Computed values

low-density amorphous InGaZnO₄ (4.75 g/cm³), In atom (neighbours O at 2.03, 2.04, 2.20 and 2.22 Å; nearest metal In at 3.27 Å; 2.3 Å from the defect) at an O vacancy (charge +2; the missing O was bonded to 3 In; nearest metals In at 2.2 Å, In at 2.3 Å, In at 2.6 Å, Ga at 3.3 Å and Zn at 3.7 Å) | LAK on r2SCAN geometries (remark: such values missed their lab check, which had only other elements; a learned potential made the glass; includes a lasting rearrangement of the glass) | ¹¹⁵In quadrupole coupling C_Q (eQV_zz/h): -428 MHz | η_Q: 0.56